Calculated properties

* rhombohedral BaBi₂O₄ [#166], 2D sheet, 1-layer: HSE06+D3 electron affinity 1.20 eV
* monoclinic Cd₃Zn₂S₃Te₂ [#8], (010)-oriented surface, 8.3 Å thick film: AM05 electron affinity 3.63 eV